## fluorinated wurtzite ZnO(10$\bar{1}$0) with 11.9 F/nm², top Zn atom (originally bonded to 4 F and 1 O) carrying 2 NMe3, 1.34 nm² cell
r2SCAN+rVV10 results
remark: a state may be metastable; the surface is metastable, as it has a lower form
Bader charge of the Zn atom: 1.33 e
sum of the Bader charges of the ligands: 0.33 e
outward atomic displacement of Zn: 1.58 Å
shortest Zn–surface bond length: 1.98 Å
number of surface atoms still bonded to the Zn atom: 3